DFT results

- Al₂O₃(0001) (α phase, clean surface), C atom (in C8H24N4Ta; bonded to 3 H and N; one of 8 alike) of reacted Ta(NMe2)5 (split into C8H24N4Ta (on Al and O) and C2H6N (on Al)), coverage 0.73 per nm²: HSE06 ΔSCF on r2SCAN+rVV10 geometries (remark: its lab check passed, but had no case like this; other products may be lower) EB(C 1s) (adsorbate-free surface E_vac = 0, calibrated to one experimental line) 290.97 eV
- TiN (100), bare, reaction Mo(NMe2)4 → C8H23MoN4* + H* (by C-H scission, on the surface's metal atoms; Mo(NMe2)4 = tetrakis(dimethylamido)molybdenum) at a full inhibitor layer of acetic acid (bound by AcOH → C2H3O2* + ½ H2; 5.6 per nm²), 1.78 nm² cell, gas at 10 Pa: transition-state theory on rev-vdW-DF2//r2SCAN+rVV10 (remark: not checked against measurements; from a constrained structure, not a true saddle; its electronic state is in doubt; the final products' energy is unknown; with estimated vibrations) lg(r_net / s⁻¹) per site, competing pathways excluded, T = 150 °C -42.4, lg(r_net / s⁻¹) per site, competing pathways excluded, T = 250 °C -35.6, lg(r_net / s⁻¹) per site, competing pathways excluded, T = 350 °C -30.9
- clean Si(001)-2×1 whose outermost atomic layer is Ge, reaction In (adatom) + Ge (top layer) → In (top layer) + Ge (adatom) (incorporation of an adatom), 2.36 nm² cell: r2SCAN+rVV10 average In-surface bond length for an adsorbed In atom 2.74 Å, average bond length between In in the topmost layer and the host atoms 2.65 Å
- second saddle point along the path for aqueous-phase Si–N cleavage by HF₂⁻ in a SiF₃–N(SiH₃)₂ cluster representing silicon nitride, 3 further explicit waters, etchant at 1 mol/L, associative path; at this point: Si-F forms and H transfer: B3LYP-D4/C-PCM Si–N distance to the leaving group 1.765 Å, magnitude of the unstable-mode frequency 126 cm⁻¹, d(Si–F) of the forming bond 2.327 Å, ∠(forming bond, bond to LG) 179 deg
- substitutional nitrogen impurity (N_O) in an amorphous oxide of Ga and Zn in the atomic ratio 2:1, at an O site originally bonded to Ga at 1.84 Å, Ga at 1.86 Å, Ga at 1.89 Å, Fermi level at the conduction band minimum, against ½N2 and ½O2: HSE06 (remark: a learned potential made the glass; not checked against measurements, and a related check on crystals missed; a single hole may be bound too weakly; one site in one model) defect formation energy E^f[X^q] for q = 0 4.56 eV
- a-InGaZnO₄ cooled at a rate of 270 × 10¹² K/s, O atom (of a hydroxyl; neighbours Ga at 1.86 Å (which has 4 O); H at 0.974 Å; 0.97 Å from the defect) at interstitial H (charge -1; as a hydroxyl; nearest metals Ga at 2.2 Å, Ga at 2.3 Å, Ga at 2.6 Å, Zn at 2.7 Å and Ga at 2.8 Å): LAK on r2SCAN geometries (remark: such values missed their lab check; a learned potential made the glass; metals trap two of the electrons, and in HSE06 such forms are almost never as stable as charge +1; includes a lasting rearrangement of the glass; the sign means little, as η is near 1) electric quadrupole coupling constant C_Q of the O-17 nucleus -6.40 MHz, quadrupole asymmetry parameter η 0.83
- gaseous AuI2, name: gold diiodide: r2SCAN-D4//ωB97X-D3(BJ) (remark: not checked against measurements; includes a large, rough spin-orbit shift) adiabatic electron affinity 3.70 eV
- OH-terminated m-HfO₂(-111) (terminal OH: 2.3 nm⁻², bridging OH: 2.3 nm⁻²), Hf atom (bonded to 4 Br, and to 2 O of the surface) of intact adsorbed HfBr4, coverage 0.76 per nm²: HSE06 ΔSCF on r2SCAN+rVV10 geometries (remark: its lab check passed, but had no case like this; its calibration, in a metal, may not carry over; at best metastable, as a reacted form is lower; a bond of the surface opens; less sure for a transition metal in a compound) EB(Hf 4f7/2) (adsorbate-free surface E_vac = 0, calibrated to one experimental line) 22.13 eV
- gaseous TaMeCl, name: chloro(methyl)tantalum: ωB97X-D3(BJ) (remark: a ground state's spin is unsure) zero-point vibrational energy (ZPVE) 0.936 eV, minimum harmonic frequency ω_min 72 cm⁻¹, harmonic wavenumber of the highest-frequency mode 3143 cm⁻¹
- gas-phase reaction SiH2(CH3)2 → C2H6 + SiH2: PBE0-D3(BJ) (remark: not checked against measurements) molar reaction enthalpy at 298 K 284.1 kJ mol⁻¹, reaction entropy ΔS at T = 298 K and p = 1 bar 138 J/(mol K)
- amorphous In-Ga-Zn oxide (In:Ga:Zn = 3:1:1), O atom (bonded to 3 In at 2.07 to 2.25 Å), defect-free, quenched sample 4: r2SCAN with semicore states (remark: such values missed their lab check; a learned potential made the glass) electric quadrupole coupling constant C_Q of the O-17 nucleus 4.86 MHz
- gaseous ReI, name: rhenium monoiodide: CCSD(T)//ωB97X-D3(BJ) (remark: not checked against measurements; a ground state's spin is unsure) IP_vert 7.61 eV, first adiabatic ionization energy 7.52 eV, adiabatic electron affinity 1.97 eV
- Sb_5/α-cristobalite SiO₂(101) with 4.9 single Si–OH groups per nm², lowest heaped or upright form: r2SCAN+rVV10 shortest Sb-Sb distance in the cluster 2.80 Å, shortest distance to a surface H atom 2.90 Å, sum of the Bader charges of the cluster atoms 0.12 e, Hirshfeld-partitioned net spin moment on the supported cluster 0.9 Bohr magnetons, cluster–support adhesion energy, E_adh (gas-phase cluster fixed in the adsorbed geometry as reference, positive for binding) 0.68 eV
- interstitial O₂ in an amorphous In–Ga–Zn oxide with atomic ratio In:Ga:Zn = 5:1:3, at a site beside a void where it rests at charge 0 as a triplet O2 molecule, with O bonded to Zn at 2.47 Å, In at 2.64 Å, and O bonded to Zn at 2.40 Å: r2SCAN (remark: a learned potential made the glass; not checked against measurements, and a related check on crystals missed; one site in one model; includes a lasting rearrangement of the glass) (-/0) thermodynamic transition level below the conduction band edge 0.78 eV
- bare (110) face of molybdenum, dicarbonyl(cyclopentadienyl)(ethyl)ruthenium adsorbed, 1.12 nm² cell: transition-state theory on optB88-vdW//r2SCAN+rVV10 (remark: not checked against measurements) Arrhenius desorption activation energy of the intact molecule at 250 °C 3.73 eV, log10 of the molecular desorption rate constant in s⁻¹ at 150 °C -23.9, log10 of the molecular desorption rate constant in s⁻¹ at 250 °C -15.4, log10 of the molecular desorption rate constant in s⁻¹ at 350 °C -9.6, log10 of the molecular desorption rate constant in s⁻¹ at 450 °C -5.5
- NiF₂(110), reaction Ni* + 2 F* + 2 Hacac(g) → Ni vacancy + Ni(acac)2(g) + 2 HF(g) at a top Ni atom (originally bonded to 5 F), 1.20 nm² cell: rev-vdW-DF2//r2SCAN+rVV10 (remark: r2SCAN+rVV10 missed its lab check on which materials etch; another spin state is close in energy) net reaction energy per atom removed 2.07 eV
- a Si dangling bond (backed by two Si and one Ge) near the interface of HfO2/SiO2 on Si0.75Ge0.25(001) strained to Si, 0.4 Å into the Si0.75Ge0.25 from interface 1, the upper (001) face of Si0.75Ge0.25 against SiO2, total charge 0, reaction: Si• + H2 → Si-H + H: RPBE (remark: one path at one site in one model; the released atom ends up bonded, not free; a higher saddle may be missing; the same calculation in HSE06 missed its lab check) ETS − EIS 1.43 eV
- Si₂N₂O (Cmc2₁), B incorporated on the Si sublattice, in its lowest form at each charge: HSE06 (remark: not checked against measurements) (0/+) thermodynamic transition level above the valence band edge 0.26 eV, pressure dependence of the (+1/0) level above EV, d(ET − EV)/dP 10 meV/GPa, ∂(E_CBM − ε(+1/0))/∂P 48 meV/GPa
- O vacancy near the amorphous SiO₂/amorphous InGaZnO₄ interface (model 2), 3.2 Å into the amorphous InGaZnO4 from interface 1, at a site bonded to 2 Ga + 1 Zn: HSE06 (remark: one site in one model) spin-only total magnetic moment of the supercell, charge state +2 0.00 Bohr magnetons, d_min(Ga-Zn) across the vacancy, q = +2 3.96 Å
- non-polar orthorhombic (Pbcn) Hf₀.₅Zr₀.₅O₂ with Sn on 6.25% of the cation sites and uncompensated vacancies on 1.56% of the O sites, stress-free, one quasi-random Hf15Zr15Sn2O63 cell: r2SCAN+rVV10 effective coordination of O atoms 2.9, mean interatomic distance from O to its bonded neighbors 2.086 Å
- a free-standing (100) film of 6 cation layers cut from brookite (Pbca) TiO2, indexed on a 9.2 × 5.4 × 5.1 Å cell, with 1 × (O replaced by 2 F) on each face per 28 Å² cell: one-shot HSE06 on r2SCAN+rVV10 orbitals and geometries (remark: not checked against measurements; the k-mesh can miss a band edge) E_vac − E_VBM averaged over both surfaces 9.50 eV
- HF-induced Si–O bond scission in Si(CH₃)(OH)₂–OSiH₃ (low-k OSG cluster model) in water, 3 further explicit waters, etchant at 1 mol/L, associative path: ωB97M-V/C-PCM//B3LYP-D4 (remark: this method missed its lab check) G(reactant complex) − G(separated reactants) at 25 °C 22.6 kJ mol⁻¹, ΔG_TS1 referenced to the separate reactants (Si–F bond making and H transfer, T = 25 °C) 76.5 kJ mol⁻¹, Gibbs free energy at 25 °C of adduct intermediate Int1 referenced to the infinitely separated reactants 69.9 kJ mol⁻¹, second-intermediate free energy referenced to the free reactants (adduct, 25 °C) 43.6 kJ mol⁻¹, ΔGPC relative to isolated reactants (T = 25 °C) 7.9 kJ mol⁻¹
- Ir_Ta in a-Ta₂N, mean over sites: RPBE on r2SCAN geometries (remark: not checked against measurements; a learned potential made the glass; other atoms move most in some hops; some hops don't start from their lowest state; some hops differ from the host atom's; only 2 sites gave a value; sites were chosen for an easy hop of the host's atom) relative activation energy for vacancy hopping vs Ta (barrier difference less binding) -0.86 eV
- isolated Cu adatom on Cu(111) with 0.25 ML of Ti substituted into the surface layer: r2SCAN+rVV10 (remark: not checked against measurements; the added element's arrangement is assumed) hopping diffusion barrier E_hop along the lowest-barrier direction 0.503 eV, exchange-mechanism migration barrier of the adatom at the surface 0.723 eV
- Y substituting for Hf at the 180° domain wall on (100) in ferroelectric orthorhombic (Pca2_1) HfO₂, with the tetragonal pattern kept and the polar layers in register, charge -1, defect at (0, 0, 0) of the non-polar parent's cell, one defect per 51 Å² of wall: HSE06 on r2SCAN+rVV10 geometries (remark: not checked against measurements; the fixed cell favours places midway through a step; uncorrected for its images' field, which can attract the wall) binding energy between defect and domain wall, Eb > 0 for attraction 0.073 eV
- homogeneous gas-phase protolytic reaction between SiBr₄ and HI producing SiBr₃I and HBr: PBE0-D3(BJ)//ωB97X-D3(BJ) (remark: the same calculation in ωB97M-V missed its lab check on activation energies) activation enthalpy at 298 K relative to the separated reactants on the singlet surface 152.7 kJ mol⁻¹
- Ir(111) surface with a 1/4 ML (2×2) oxygen overlayer in fcc hollow sites, surface Ir atom (bonded to O and 9 Ir, and to C of the adsorbate; 1.0 Å below the adsorbate-free surface's top heavy atom) beside intact adsorbed COS, coverage 0.98 per nm²: r2SCAN on r2SCAN+rVV10 geometries (remark: at best metastable, as a reacted form is lower) net Bader charge of the iridium atom in the ground state 0.29 e, atoms-in-molecules (AIM) charge on Ir with the core vacancy present and its charge counted 0.12 e
- gas-phase dissociative electron attachment e⁻ + As(tBu)Cl2 → AsCl2⁻ + tBu: ωB97M-V//ωB97X-D3(BJ) (remark: not checked against measurements; a ground state's spin is unsure) 0 K thermochemical threshold energy 0.71 eV
- Ge(100)-(2×1) with one SH and one H on each dimer (SH all on the same side of the row) and adsorbed HCl, coverage 0.78 per nm², intact: r2SCAN+rVV10 (remark: not checked against measurements) energy of adsorption, negative when adsorption is favorable -0.34 eV
- clean RuAl(110) slab, C atom (in C10H9Co2O4; bonded to 2 C and 2 Co) of reacted dicobalt hexacarbonyl tert-butylacetylene (split into C10H9Co2O4 (on Al and Ru), 2 × CO (on Ru) and H (on Ru)), coverage 1.00 per nm²: r2SCAN ΔSCF on r2SCAN+rVV10 geometries (remark: its lab check passed, but had no case like this; other products may be lower) EB(C 1s) (EF = 0, calibrated to one experimental line) 283.40 eV
- C-for-Si substitution at the (011) twin interface in TiSi₂ with the C54 structure, one solute atom per 1.13 nm², with a the shortest axis and c the longest: RPBE (remark: not checked against measurements; the fracture surfaces are metastable) effect of solute on work of separation, per solute atom, Rice-Wang (positive = cohesion-enhancing, negative = embrittling), ground-state solute site on either fracture surface -1.92 eV
- YAG (Y3Al5O12) (Ia-3d), interstitial Mo, with the pure elements as reservoirs: r2SCAN with HSE06 band edges (remark: a lower state may be missing; an unsure finite-size correction; not checked against measurements) defect formation enthalpy with the Fermi energy at midgap 5.46 eV, equilibrium charge state for a mid-gap Fermi level 3 e